DFT results

MACE-MPA-0 (machine-learned potential) gives tetragonal VFeCoGa (P4/nmm, no. 129) an energy difference ΔE with respect to the F4̄3m ordered configuration of -24.65 meV per atom.
r²SCAN+SOC gives tetragonal NaBaCdSb (P4₂/mmc, no. 131) (remark: doubtful: it includes the strain energy of another functional's geometry) an energy difference ΔE with respect to the F4̄3m ordered configuration of 103.7 meV per atom.
LAK predicts that tetragonal VCoGe (P4₂/mmc, no. 131) (remark: doubtful: it includes the strain energy of another functional's geometry) has an energy difference ΔE with respect to the F4̄3m ordered configuration of 286.8 meV per atom.
r2SCAN predicts that tetragonal ZrNH (P4/nmm, no. 129) has an energy difference ΔE with respect to the F4̄3m ordered configuration of 181.1 meV per atom.
HSE06 predicts that tetragonal LiZrCoPb (P4₂22, no. 93) (remark: doubtful: it includes the strain energy of another functional's geometry) has an energy difference ΔE with respect to the F4̄3m ordered configuration of 6.615 meV per atom.
LDA predicts that tetragonal LiScPdGe (P4/nmm, no. 129) (remark: doubtful: it includes the strain energy of another functional's geometry) has an energy difference ΔE with respect to the F4̄3m ordered configuration of 285.2 meV per atom.
SCAN+rVV10 gives tetragonal Fe₇InCN (P4/nmm, no. 129) (remark: doubtful: it includes the strain energy of another functional's geometry) an energy difference ΔE with respect to the F4̄3m ordered configuration of -4.810 meV per atom.
LDA predicts that tetragonal TaCoSi (P4/nmm, no. 129) (remark: doubtful: it includes the strain energy of another functional's geometry) has an energy difference ΔE with respect to the F4̄3m ordered configuration of 566.0 meV per atom.
AM05 predicts that tetragonal AuZnAs (P4̄2m, no. 111) (remark: doubtful: it includes the strain energy of another functional's geometry) has an energy difference ΔE with respect to the F4̄3m ordered configuration of 33.31 meV per atom.
MACE-MPA-0 (machine-learned potential) predicts that tetragonal ZrRuCoGe (P4/nmm, no. 129) has an energy difference ΔE with respect to the F4̄3m ordered configuration of -36.22 meV per atom.
HSE12s predicts that orthorhombic SnSiO₄ (Pmma, no. 51) (remark: doubtful: it includes the strain energy of another functional's geometry) has an energy difference ΔE with respect to the F4̄3m ordered configuration of 35.75 meV per atom.
LDA (VWN) gives tetragonal LiTiPtGa (P4₂/mmc, no. 131) (remark: doubtful: it includes the strain energy of another functional's geometry) an energy difference ΔE with respect to the F4̄3m ordered configuration of 199.4 meV per atom.
BEEF-vdW predicts that MgMnCoPt (P-43m) (remark: doubtful: it includes the strain energy of another functional's geometry) has an energy difference ΔE with respect to the F4̄3m ordered configuration of 2.743 meV per atom.
GAM predicts that tetragonal BaSrZrTaO₆ (P4/nmm, no. 129) (remark: doubtful: it includes the strain energy of another functional's geometry) has an energy difference ΔE with respect to the F4̄3m ordered configuration of -3.706 meV per atom.
r²SCAN0 predicts that tetragonal MgZnC (P4₂22, no. 93) (remark: doubtful: it includes the strain energy of another functional's geometry) has an energy difference ΔE with respect to the F4̄3m ordered configuration of 77.62 meV per atom.
HSE06 predicts that tetragonal MgHfPtZn (P4̄2m, no. 111) (remark: doubtful: it includes the strain energy of another functional's geometry) has an energy difference ΔE with respect to the F4̄3m ordered configuration of 27.14 meV per atom.
TM gives tetragonal SrCaFeGeO₆ (P4/nmm, no. 129) (remark: doubtful: it includes the strain energy of another functional's geometry) an energy difference ΔE with respect to the F4̄3m ordered configuration of -29.66 meV per atom.
LDA predicts that WMnFeGa (P4222) (remark: doubtful: it includes the strain energy of another functional's geometry) has an energy difference ΔE with respect to the F4̄3m ordered configuration of 51.47 meV per atom.
MS-B86bl predicts that tetragonal NbCoNiAl (P4/nmm, no. 129) (remark: doubtful: it includes the strain energy of another functional's geometry) has an energy difference ΔE with respect to the F4̄3m ordered configuration of -33.90 meV per atom.
r2SCAN predicts that tetragonal MgZrCoIn (P4₂22, no. 93) (remark: doubtful: it includes the strain energy of another functional's geometry) has an energy difference ΔE with respect to the F4̄3m ordered configuration of 153.4 meV per atom.
LAK gives cubic CsRbHgTe (P4̄3m, no. 215) an energy difference ΔE with respect to the F4̄3m ordered configuration of -7.998 meV per atom.
SevenNet-0 (machine-learned potential) gives TbPtAs (P42/mmc) an energy difference ΔE with respect to the F4̄3m ordered configuration of 188.1 meV per atom.
r²SCAN+SOC gives HfIrSb (P-42m) (remark: doubtful: it includes the strain energy of another functional's geometry) an energy difference ΔE with respect to the F4̄3m ordered configuration of 279.8 meV per atom.
RPA@PBEsol gives MnIrCoAl (P42/mmc) (remark: doubtful: it includes the strain energy of another functional's geometry) an energy difference ΔE with respect to the F4̄3m ordered configuration of 10.05 meV per atom.